Calculated properties

Within PBEsol, the band of the Si-O stretch of OH bonded to Hf and Si (one mode per cell) at the reacting site before the step O-HfCl3* + iPrOH → O-HfCl2(OiPr)* + HCl (earlier: HfCl4 binds at O-H and loses Cl as HCl) on α-cristobalite SiO2(101) with 4.9 single silanols per nm² (1.6 nm² cell) (remark: not checked against measurements; less sure, as it couples to atoms that were held; rough, from few k-points) is found to have an IR intensity per cell summed over both in-plane directions of 280 km/mol. Within r2SCAN+rVV10, the band of the umbrella of CH3 bonded to C (mixed with the wag of CH2 bonded to C and N; 7 modes per cell) at the reacting site after the step Si-H* + Hf(NEt2)4 → Si-Hf(NEt2)3* + HNEt2 on Si(100)-(2×1), with one H on each dimer atom (1.2 nm² cell) (remark: not checked against measurements; the product may have lower forms) is found to have an absolute IR intensity A per cell (E-field perpendicular to the surface) of 9.4 km/mol.